First-principles data

K6Bi2O in Amm2 by r²SCAN+rVV10 -> bulk elastic modulus 14 GPa
Mn2AlTe4 in Pnma by r²SCAN -> bulk elastic modulus 43 GPa
Nd2WO6 in I4_1/acd by r²SCAN -> bulk elastic modulus 114 GPa
Hf3(BO3)4 in I-43d by r²SCAN -> bulk elastic modulus 86 GPa
RhSn10Ge4SbO32 in Fmmm by r²SCAN -> bulk elastic modulus 215 GPa
WTc3C2 in P-6m2 by r²SCAN -> bulk elastic modulus 357 GPa
NaLaY6Zr2N10 in P-6m2 by r²SCAN -> bulk elastic modulus 148 GPa
rock salt AmN by r²SCAN -> bulk elastic modulus 152 GPa